{"compound": "Ba₂ZnN₂", "space_group": "I4/mmm", "method": "HSE06 under pressure (with r2SCAN's cells and pressures)", "least direct HSE06 gap's slope with the logarithm of the volume [eV]": 3.73}